Computed values

Lu2Ge3O9 (P213) | r2SCANh | electronic permittivity 2.86 | lowest optical vibration at Γ 60 cm⁻¹ | highest vibration at Γ, with the longitudinal shift 893 cm⁻¹
V3B7 (P6/m), (41-52) surface | r²SCAN | work function 4.5 eV